{"compound": "Ga₂AlN₃", "space_group": "#36", "system": "temperature: 300, grain: 20", "method": "r2SCAN", "highest principal lattice thermal conductivity (LTC) at room temperature from an r2SCAN phonon BTE calculation [W/m·K]": 123.09, "average LTC at room temperature excluding isotope scattering, from r2SCAN Boltzmann transport calculations [W/m·K]": 125.27, "proportion of heat-carrying phonon scattering due to four-phonon interactions in an r2SCAN BTE calculation at room temperature [%]": 2.5, "phonon mean-free-path at a normalised accumulated thermal conductivity of 0.5 at room temperature (Peierls–Boltzmann equation, r²SCAN) [nm]": 647.5, "aa component of the lattice thermal conductivity tensor at room temperature (BTE with r2SCAN force constants) [W/m·K]": 111.56, "lattice thermal conductivity along the b axis at room temperature (BTE, r2SCAN) [W/m·K]": 120.15}
{"compound": "LaCoSi₃", "space_group": "#107", "method": "r2SCAN", "α²F-weighted log-average phonon energy from r2SCAN [meV]": 24.8, "defect-free London length λ_L with the r2SCAN functional [nm]": 61, "coherence length ξ of the defect-free superconductor calculated with the r2SCAN functional [nm]": 1257, "r2SCAN-calculated λ × mean-squared phonon energy [meV²]": 332}
{"compound": "cubic titanium monocarbide", "method": "r2SCAN", "line resistivity at 8 nm linewidth and 300 K (square cross-section, r2SCAN) [micro-ohm cm]": 31.8}
{"compound": "Sr₆Nb₂O₁₁", "space_group": "#1", "method": "r2SCAN+rVV10", "volume per atom [A^3/atom]": 15.2}
{"compound": "K₂AuGa", "space_group": "#160", "method": "r2SCAN", "transparency bandwidth above the lowest plasmon energy [eV]": 0.25, "energy width of the hyperbolic regime [eV]": 1.67, "C* value in CIELAB colour space": 4, "perceptual lightness L*": 77, "redness (a*)": 2, "CIELAB yellow-blue coordinate b*": 3}
{"compound": "Ac3AlSe6", "space_group": "Cmc21", "method": "r2SCAN+rVV10", "ΔH_f [eV atom⁻¹]": -2.04}
{"compound": "CuCd₂GaTe₄", "space_group": "#121", "system": "(110) surface", "method": "r2SCAN", "surface energy σ [J m⁻²]": 0.30}
{"compound": "Pt2InTe3", "space_group": "P-3m1", "method": "r2SCAN", "energy width of the hyperbolic regime [eV]": 0.00, "C* value in CIELAB colour space": 0.4, "perceptual lightness L*": 79, "redness (a*)": 0.00, "CIELAB yellow-blue coordinate b*": 0.0, "lowest principal plasma energy [eV]": 2.24}
{"compound": "BaNi₂F₆", "space_group": "#62", "method": "HSE06", "calculated smallest direct gap [eV]": 6.33, "calculated E_g (with SOC) [eV]": 6.30}
{"compound": "Ca2Pd3O8", "space_group": "C2/m", "method": "r2SCAN+U", "volume per atom [A^3/atom]": 12.7}
{"compound": "CaCu3Ga2", "space_group": "Cmmm", "system": "(110) surface", "method": "r2SCAN", "surface energy σ [J m⁻²]": 1.04}
{"compound": "Sc₂TiN₂", "space_group": "#71", "method": "r2SCAN", "modulus of rigidity (G) [GPa]": 99, "Young's modulus (Y) [GPa]": 249}